DFT results

At the RPBE on r2SCAN geometries level, potassium impurity atoms dissolved in MoC in P-6m2 (rich limits from the elemental reference phases or the onset of spontaneous vacancy formation, neglecting secondary compound phases) (remark: the same calculation in r2SCAN missed its lab check; this route is in doubt) shows an equilibrium activation energy Q for diffusion via Mo vacancies in the Mo-rich limit, measured from its lowest-energy site of 6.89 eV and an equilibrium activation energy for diffusion by the Mo vacancy mechanism, relative to its most stable site (C-rich limit) of 6.53 eV.
At the r²SCAN level, dissolved Os in Mo2C in Pbcn (rich limits set by the pure elements or spontaneous vacancies, ignoring other compounds) (remark: this method missed its lab check) shows an equilibrium activation energy Q for diffusion via Mo vacancies in the Mo-rich limit, measured from its lowest-energy site of 4.97 eV and an equilibrium activation energy for diffusion by the Mo vacancy mechanism, relative to its most stable site (C-rich limit) of 4.72 eV.